Calculated properties

Task: estimate the LDA on r²SCAN+rVV10 geometries result for a slab of hexagonal wurtzite Al0.67Sc0.33N(0001) in contact on both sides with the (0001) surface of short-circuited ruthenium electrodes (8 cation planes thick, ordered alloy with zigzag chains of the rarer cation, hcp Ru strained to fit the film, abrupt single-domain model, with 1/3 N removed for each outermost cation at its top interface) (remark: not checked against measurements; such voltages were far off in lab checks, mostly with the wrong sign).
Answer: V_built-in (top-electrode minus bottom-electrode electron barrier, zero electric displacement) -0.45 V

Task: estimate the r²SCAN molecular dynamics result for one impact of a neutral 25 eV Ar atom on initially bare monoclinic HfO2(-111), after adding 5.3 HF per nm² (incidence: normal, impact parameters: 1.68 Å (H, 0.8 Å deep) and 1.51 Å (O, 1.7 Å deep), slab temperature: 0 K, depth origin: topmost host atom, positive downward) (remark: the total energy wasn't well conserved; one trajectory, not a mean).
Answer: instantaneous slab kinetic energy (t = 40.2 fs) 10.64 eV, instantaneous slab kinetic energy (t = 49.2 fs) 9.09 eV, instantaneous slab kinetic energy (t = 58.2 fs) 7.57 eV, instantaneous slab kinetic energy (t = 67.2 fs) 6.55 eV, instantaneous slab kinetic energy (t = 85.2 fs) 5.75 eV and instantaneous slab kinetic energy (t = 94.2 fs) 5.00 eV

Task: estimate the ωB97M-V//ωB97X-D3(BJ) result for gaseous Ru(C2H4)(CO)4 (name: tetracarbonyl(ethylene)ruthenium) (remark: not checked against measurements).
Answer: adiabatic EA (anion relaxes to weakly associated fragments) 0.56 eV and E(neutral) − E(anion) at the optimised anion geometry (weakly bound fragments) 2.39 eV

Task: estimate the r²SCAN result for interstitial O in a non-crystalline In-Ga-Zn mixed oxide (In:Ga:Zn = 3:1:1 by moles of metal) (charge -2, as an oxide ion, with O bonded to In at 2.15 Å, In at 2.15 Å, In at 2.20 Å, In at 2.30 Å) (remark: a learned potential made the glass).
Answer: highest harmonic wavenumber of the defect with the host atoms frozen 500 cm-1 and Bader charge on that O atom -1.30 e